At the DFT-r2SCAN level, the (001) surface of rutile ZnF2 [P42/mnm] (6.3 Å film) shows a VBM depth below vacuum of 8.26 eV.

At the DFT-r2SCAN level, a neutral ruthenium antisite on the molybdenum site (Ru_Mo) in Mo2RuCo [P4/mmm] (32-atom cell, from the pure elements) shows an E_f of -0.07 eV.

According to PET-OMAD-S (machine-learned potential), InGaNAs(11-20) surface [P3m1] (7.5 Å film) has a surface energy per unit area of 0.53 J m⁻².

At the DFT-r2SCAN level, a substitutional sodium impurity at the potassium site (Na_K) in K2CaC2O6 [R-3m] (1 in 8) shows a computed widest DOS gap near the Fermi level E_F of 4.996 eV and a computed E_gap (HOMO-LUMO) of 4.996 eV.

At the DFT-PBEsol level, TiMoN2(10-10) surface [P-3m1] (7.4 Å film) shows a work function φ of 4.31 eV.

At the DFT (LDA) level, Pt substituting for Ni in Mo6RuNi [Pm-3] (1 in 4) shows a density of electronic states g(E) within roughly 0.4 eV on either side of the Fermi level of 1.092 states/eV per atom.

At the LAK level, Al3PSb2(100) surface [Imm2] (8.4 Å film) shows a VBM depth below vacuum of 5.38 eV.

According to SevenNet-0 (machine-learned potential), a sheet of TaNb3Se8 (remark: doubtful: the cell and its end members may not have kept one structure) has a mixing energy relative to isostructural TaSe2 and NbSe2 sheets of -2.177 meV/atom.

According to PBE0@PBE, zincblende GaAs(110) surface (8.1 Å film) has a conduction band minimum below the vacuum level of 3.34 eV. When it is measured, the electron affinity is 4.07 eV (single crystal, (110) face, photoelectric threshold minus gap).

According to DFT-PBE, a substitutional gallium impurity at the silicon site (Ga_Si) (next to 4 Si) in SiGe [R3m] (1 in 16) has an a of 3.964 Å, a c-axis length of 38.96 Å and a relative variation of the volume per atom of 0.574 %.

At the DFT-HSE06 level, CsCl-type CsI(110) surface [Pm-3m] (13.2 Å film) shows a computed direct band gap of 4.277 eV. In experiments on bulk CsI (Pm-3m), the band gap is 6.4 eV (host lattice of activated phosphor).

According to PET-OMAD-S (machine-learned potential), SnSi2(100) surface [I-4m2] (8.2 Å film, hydrogen-capped) has a surface formation energy with respect to the bulk and H2 molecules of 0.212 J m⁻².

At the HSEsol level, a (111) film of YIn3 (about 11 Å thick) shows a computed energy gap of 0.00 eV.

At the HSE06@PBE level, Zn2SSe(11-20) surface [R3m] (3.9 Å film) shows a conduction band minimum below the vacuum level of 2.98 eV.

According to DFT-r2SCAN, TaP [P-6m2] (under -1.2% of biaxial strain in the (0001) plane) has a density of electronic states g(E) within roughly 0.4 eV on either side of the Fermi level of 0.153 states/eV per atom.

According to DFT-PBEsol, a neutral vacancy on the tin sublattice (V_Sn) in fluorite-type PtSn2 (24-atom cell) (remark: doubtful) has a density of electronic states g(E) within roughly 0.4 eV on either side of the Fermi level of 0.387 states/eV per atom.

According to r2SCAN+D3(BJ), Li2AuGa(110) surface [F-43m] (4.4 Å film) (remark: doubtful: it includes the strain energy of another functional's geometry) has a surface energy per unit area of 0.98 J m⁻².

At the DFT-PBEsol level, a neutral vacancy on the nitrogen sublattice (V_N) in In3NPAs [Imm2] (30-atom cell, from the pure elements) shows an E_f of 0.51 eV.

At the r2SCAN+rVV10 level, zincblende AlAs(110) surface [F-43m] (8.1 Å film) shows a conduction band minimum below the vacuum level of 4.21 eV. As measured, AlAs (F-43m) has an electron affinity of 3.56 eV.

At the DFT (LDA) level, a substitutional copper impurity at the zinc site (Cu_Zn) in HgZnS2 [R3m] (1 in 7) (remark: doubtful: it includes the strain energy of another functional's geometry) shows a substitutional energy of 1.50 eV.

According to PBE+D3(BJ), Sn3Se2S4 [P-1] has a m_e* of 0.35 mₑ.

According to DFT-HSE06, a substitutional arsenic impurity at the selenium site (As_Se) (6-fold site) in a sheet of Sb4SSe2Te3 (1 in 4) (remark: doubtful) has a work function φ of 5.17 eV.

At the DFT-r2SCAN level, NbW2Mo3(010) surface [Cmm2] (4.5 Å film) shows a work function φ of 4.55 eV.

At the DFT-PBE level, the (11-20) surface of LaNi2Si [R-3m] (4.0 Å film) shows a work function φ of 3.65 eV.